DFT results

Formula; Symmetry; Functional; Result
Ba3Sc2WO9; P-3m1; PET-OMat-S+D3(BJ) (machine-learned potential); "elastic constant C44 79.55 GPa; Poisson's ratio (Hill) 0.241; aggregate compressional wave velocity V_P 6.109 km/s; v_t (polycrystal) 3.568 km/s; Debye temperature from elastic constants 486.0 K"
KScIn2I5Cl; P1; LDA; hole effective mass (harmonic mean over directions) 2.343 m0